First-principles data

DFT-PBEsol predicts that SnAu [No. 139] (remark: doubtful) has a mean carrier speed at the Fermi energy of 11.37 10⁵ m/s. DFT (LDA) gives GaNb [No. 63] a mean carrier speed at the Fermi energy of 4.556 10⁵ m/s. DFT-PBEsol predicts that TaPd2 [Immm] (+2.4% biaxial strain in the (001) plane) has a mean carrier speed at the Fermi energy of 5.018 10⁵ m/s, a strain-induced change in total energy of 21.04 meV per atom and an average in-plane stress (σ$_{xx}$ + σ$_{yy}$)/2 (tensile > 0) of 8.950 GPa. hybrid DFT (HSE06) predicts that Rh$_2$WMg [No. 123] (biaxially strained by +3% in the (100) plane) (remark: doubtful) has a mean carrier speed at the Fermi energy of 6.412 10⁵ m/s and a strain-induced change in total energy of 30.15 meV per atom. hybrid DFT (HSE06) gives trigonal barium disilicide [No. 164] (P = 2 GPa) (remark: doubtful) a mean carrier speed at the Fermi energy of 6.236 10⁵ m/s. hybrid DFT (HSE06) gives AgYLaNa [No. 99] (remark: doubtful) a mean carrier speed at the Fermi energy of 2.759 10⁵ m/s. hybrid DFT (HSE06) gives MoGeO2 [R-3m] (-1% uniaxial strain along [11-20]) a mean carrier speed at the Fermi energy of 7.430 10⁵ m/s, a strain-induced change in total energy of 1.246 meV per atom and a tension-positive uniaxial stress of -3.107 GPa. r2SCAN+D3(BJ)-ATM gives LaTi2Zn [P4/mmm] (on the lattice of LaSc2Zn) a mean carrier speed at the Fermi energy of 1.861 10⁵ m/s. MS2 gives IrAu3 [Pm-3m] a mean carrier speed at the Fermi energy of 3.967 10⁵ m/s. DFT (LDA) predicts that AgSr$_2$ [No. 139] (keeping the Ba$_2$Ag lattice) has a mean carrier speed at the Fermi energy of 3.984 10⁵ m/s. rVV10 predicts that SnPtPd$_2$ [No. 123] (biaxially strained by -1.5% in the (001) plane) has a mean carrier speed at the Fermi energy of 2.284 10⁵ m/s, a strain-induced change in total energy of 5.082 meV per atom and an average in-plane stress (σ$_{xx}$ + σ$_{yy}$)/2 (tensile > 0) of -3.273 GPa. hybrid DFT (HSE06) gives Ga$_3$Ag [No. 123] (remark: doubtful) a mean carrier speed at the Fermi energy of 10.49 10⁵ m/s. optB88-vdW predicts that ZrNb2Al [P4/mmm] (remark: doubtful) has a mean carrier speed at the Fermi energy of 3.343 10⁵ m/s. DFT (r2SCAN) predicts that RuLu$_2$Ca [No. 123] (keeping the CaY$_2$Ru lattice) (remark: doubtful) has a mean carrier speed at the Fermi energy of 3.252 10⁵ m/s. DFT-PBEsol predicts that OsV [No. 221] has a mean carrier speed at the Fermi energy of 3.764 10⁵ m/s. DFT (r2SCAN) predicts that InAuNiPd [No. 47] (biaxially strained by -3% in the (001) plane) (remark: doubtful) has a mean carrier speed at the Fermi energy of 4.537 10⁵ m/s. DFT-PBEsol predicts that Sn2CuIn [P4/mmm] (remark: doubtful) has a mean carrier speed at the Fermi energy of 9.557 10⁵ m/s. rSCAN gives L13 CuPt$_3$ (remark: doubtful) a mean carrier speed at the Fermi energy of 4.936 10⁵ m/s. WC predicts that L12 Pd$_3$Fe (remark: doubtful) has a mean carrier speed at the Fermi energy of 2.771 10⁵ m/s. SCAN gives RhRuHf$_2$ [No. 225] (remark: doubtful) a mean carrier speed at the Fermi energy of 4.383 10⁵ m/s. DFT (r2SCAN) gives RhPdYMg [No. 216] a mean carrier speed at the Fermi energy of 4.775 10⁵ m/s. DFT (LDA) gives Cu3Au-type MnNi$_3$ (keeping the Ni$_3$Pd lattice) (remark: doubtful) a mean carrier speed at the Fermi energy of 2.033 10⁵ m/s. TASK predicts that InAuSc$_2$ [No. 123] (P = 2 GPa) (remark: doubtful) has a mean carrier speed at the Fermi energy of 4.730 10⁵ m/s. r2SCAN+rVV10 predicts that TlAs [P4/nmm] has a mean carrier speed at the Fermi energy of 5.694 10⁵ m/s. HSEsol gives NiAu3 [P4/mmm] (remark: doubtful) a mean carrier speed at the Fermi energy of 8.193 10⁵ m/s. LDA+SOC gives CoIr$_3$ [No. 221] (remark: doubtful) a mean carrier speed at the Fermi energy of 3.645 10⁵ m/s. vdW-DF-cx gives Zn$_2$ZrTi [No. 225] (remark: doubtful) a mean carrier speed at the Fermi energy of 2.725 10⁵ m/s. WC gives YBa [No. 194] (remark: doubtful) a mean carrier speed at the Fermi energy of 2.495 10⁵ m/s. DFT (LDA) gives MgZr$_3$ [No. 47] (remark: doubtful) a mean carrier speed at the Fermi energy of 2.489 10⁵ m/s. r2SCAN+SOC predicts that GaZn$_2$Au [No. 123] (remark: doubtful) has a mean carrier speed at the Fermi energy of 9.809 10⁵ m/s. PBEsol+SOC predicts that TaPd [P4/nmm] (-3% biaxial strain in the (001) plane) (remark: doubtful) has a mean carrier speed at the Fermi energy of 4.160 10⁵ m/s. rSCAN predicts that AuB [No. 129] (keeping the IrB lattice) (remark: doubtful) has a mean carrier speed at the Fermi energy of 6.502 10⁵ m/s.